crystal, space group, case, functional, surface energy [J/m²]
monoclinic Fe2Ni3Al5, "C2/m, No. 12", "(0 1 0) face, slab thickness = 7.9 Å", PET-OMat-S (machine-learned potential), 1.85
rhombohedral Hf2CoCuGe2, "R3m, No. 160", "(11-20) face, slab thickness = 8.2 Å", PET-OMat-S (machine-learned potential), 1.84